At the MS0 level, the (1 1 0) facet of HgRbBr3 (space group No. 12) (film 8.3 angstroms in thickness) shows an ionization potential of 6.89 eV.
At the HISS level, the (11-20) surface of CsRbCd2P2 (space group P-3m1) (4.4 Å film) shows an ionization potential of 2.61 eV.
At the HSE06 level, a free-standing 2D crystal of ZrTl2Br6 (space group No. 148) (thickness 1 layer) shows an ionization potential of 7.37 eV.
According to HSE06, the (1 1 0) facet of Mg3BN3 (magnesium boron nitride) (space group No. 123) (film 4.4 angstroms in thickness) has an ionization potential of 4.78 eV.
At the HSE06 level, the (1 0 0) facet of Sr2CeO4 (distrontium cerate) (space group No. 55) (film 15.2 angstroms in thickness) shows an ionization potential of 5.85 eV.
According to MGGAC, a sheet of MgSnAt4 (space group C2/m) (1 layer) has an ionization potential of 5.51 eV.
At the PBEsol level, the (1 0 0) facet of CdBe4Te5 (space group No. 119) (film 8.1 angstroms in thickness) shows an ionization potential of 4.89 eV.
At the r2SCAN level, the (100) surface of HgZn4S3Se2 (space group Imm2) (7.9 Å film) shows an ionization potential of 5.89 eV.
At the HISS level, the (1 0 0) facet of orthorhombic gadolinium nickelate (film 5.5 angstroms in thickness) (remark: doubtful: this k-mesh is coarse for a metal) shows an ionization potential of 7.48 eV.
According to HISS, the (0 1 0) facet of O′3-type Na3SbCo2O6 (film 4.5 angstroms in thickness) (remark: doubtful: the result may owe much to the strain of another method's geometry) has an ionization potential of 5.81 eV.
According to mBEEF, the (11-20) surface of MgCdTe2 (space group R3m) (11.4 Å film) has an ionization potential of 5.90 eV.
At the r2SCAN+rVV10 level, the (11-20) facet of PdBaO3 (space group No. 186) (film 8.5 angstroms in thickness) shows an ionization potential of 5.19 eV.
According to HSE06, the (11-20) facet of Al2B2P3Sb (space group No. 160) (film 7.3 angstroms in thickness) has an ionization potential of 5.47 eV.
At the r2SCAN level, the (001) surface of WTiO4 (space group P21) (15.2 Å film) shows an ionization potential of 6.10 eV.
At the LDA level, the (0 1 0) facet of Zn2CdTe3 (space group No. 44) (film 19.7 angstroms in thickness) shows an ionization potential of 5.37 eV.
According to HSE06, the (1 0 0) facet of InCd2CuS4 (space group No. 121) (film 5.6 angstroms in thickness) has an ionization potential of 5.62 eV.